Calculated properties

formula  system  functional  remark  log₁₀ of the equilibrium monomer fraction on a formula-unit basis at 100 °C  log₁₀ of the equilibrium monomer fraction on a formula-unit basis at 200 °C  log₁₀ of the equilibrium monomer fraction on a formula-unit basis at 300 °C  log₁₀ of the equilibrium monomer fraction on a formula-unit basis at 400 °C
gaseous NbF5  10 Pa diluted in 100 Pa N2  CCSD(T)//PBE0-D3(BJ)  not checked against measurements  -1.6  0.0  0.0  0.0